DFT results

Task: estimate the r2SCAN result for CoMgB in P4/nmm.
Answer: real dielectric function ε1(633 nm) -3.0 and imaginary part of the relative permittivity at 633 nm 17

Q: What does r2SCAN give for ZnThGe2 in I4/mmm?
A: The ε2 at 0.5 eV excluding the intraband (Drude) term is 73, the ε2 at 0.75 eV excluding the intraband (Drude) term is 24, the ε2 at 1 eV excluding the intraband (Drude) term is 24, the ε2 at 1.25 eV excluding the intraband (Drude) term is 27, the ε2 at 1.5 eV excluding the intraband (Drude) term is 25 and the ε2 at 2 eV excluding the intraband (Drude) term is 20.